Computed values

crystal	space group	case	functional	substitutional energy [eV]
HfZrTiPdNi3As4	P1	Si substituting for As (5-fold site), 1 in 12	r²SCAN	0.57